Simulation summary

crystal, space group, case, method, result
hexagonal Laves phase ZrAl₂, -, "neutral aluminum antisite on the zirconium site, 36 atoms per supercell", PBE, average DOS within approximately ±0.4 eV of the Fermi level 0.406 states/eV per atom
ordered W₀.₅Mo₀.₅Te₂, #12, "two-dimensional structure, 1L", LDA, ionization potential (IP) 5.05 eV
IrNi₃Ge₂Si₂, #6, "arsenic dopant on a silicon site (6-fold site), 25% As doping", SCAN, average DOS within approximately ±0.4 eV of the Fermi level 0.321 states/eV per atom
AuBe5-type ZrNi5, F-43m, "neutral Ni vacancy (16-fold site), 24-atom cell", LDA, net spin magnetisation per cell 0.000 μ_B; largest on-site spin moment 0.000 μ_B